DFT results

crystal & symmetry & case & theory & remark & result \\
\hline
AgSbTe$_{2}$ & P4/mmm & (211) facet & r2SCAN+rVV10 & - & E$_{surf}$ 0.44 J/m^2 \\
CsCuMo$_{3}$O$_{10}$ & P2$_{1}$/m & - & r2SCAN+U & - & net magnetization 0.00 μ_B/atom \\
Co4Ni5Ge & Cmmm & - & r2SCAN & - & computed energy band gap 0.00 eV \\
Al$_{31}$Sn$_{16}$BiTe$_{16}$ & P2 & - & HSEsol & - & computed energy band gap 1.13 eV \\
Mg$_{3}$SeS$_{2}$ & Immm & - & derived from a search for surface states (r2SCAN+rVV10) & may differ on a face or cut of like energy & surface band gap as a percentage of the bulk gap at the semi-local level 93 % \\
La$_{16}$Ni$_{7}$VO$_{24}$F$_{16}$ & P$\bar{1}$ & - & r2SCAN+U & the magnetic order is undecided & net magnetization 0.08 μ_B/atom \\
Li9MgIrPd7In6 & P2 & - & RPBE & +2.57 eV and +2.38 eV on other faces & RPBE ΔE$_{ads}$(*C) 2.30 eV \\
Mg$_{2}$ZnP$_{2}$ & I$\bar{4}$2d & - & r2SCAN & - & density ρ 2.85 g/cm^3; signed distance to the hull of all other phases (positive above) 34 meV/atom; cohesive energy 2.96 eV/atom \\
CsRbBa$_{3}$RhTa$_{3}$O$_{13}$ & Cmcm & - & r2SCAN+rVV10 & - & net magnetization 0.00 μ_B/atom \\
Rh$_{3}$CuGa$_{2}$ & P$\bar{3}$m1 & - & r2SCAN & - & density ρ 10.73 g/cm^3; signed distance to the hull of all other phases (positive above) -7 meV/atom; cohesive energy 4.88 eV/atom; N(E$_{F}$) 0.44 per eV per atom \\
ZrPtIn & F$\bar{4}$3m & - & r2SCAN & - & cell volume per atom 22.0 Å3/atom \\
PbLa$_{31}$O$_{32}$Se$_{8}$S$_{16}$ & Pmm2 & - & r2SCAN & - & computed energy band gap 0.45 eV \\